HISS run on vacant O site near the boundary between non-crystalline HfO₂ and non-crystalline In₂O₃, within non-crystalline HfO₂, 1.0 Å from interface no. 1 (remark: one site in one model; one charge is only metastable; the same calculation in HSE06 missed its lab check) finished: transition level above valence band of amorphous In2O3 (+1/0) = 3.52 eV